DFT results

MoPt$_{3}$ [Pmmm], Ni$_{\mathrm{Pt}}$ (next to 4 Mo and 8 Pt), 8.33% Ni-doped | r²SCAN+rVV10+SOC | DOS near E$_{F}$ (about ±0.4 eV) 0.789 states/eV per atom
Zr$_{4}$Co$_{3}$NiBi$_{4}$ [P$\bar{4}$3m] | vdW-DF3-opt2 | DOS near E$_{F}$ (about ±0.4 eV) 0.375 states/eV per atom | enthalpy of mixing ΔH$_{mix}$ from the F$\bar{4}$3m end members ZrNiBi and ZrCoBi 0.791 meV per atom